Compound; System; Functional; Shortest Mo–Cu distance between the molecule and the surface (Mo in the molecule, Cu in the surface) [Å]; Shortest O–Cu distance between the molecule and the surface (O in the molecule, Cu in the surface) [Å]; Shortest Cl–Cu distance between the molecule and the surface (Cl in the molecule, Cu in the surface) [Å]; Maximum Mo-Cl bond elongation upon adsorption [%]; sum of the Bader net atomic charges over the adsorbed molecule [e]
clean Cu(111) surface; MoO2Cl2 adsorbed, 0.88 nm² cell; r2SCAN+rVV10; 2.62; 2.05; 2.49; 16; -0.77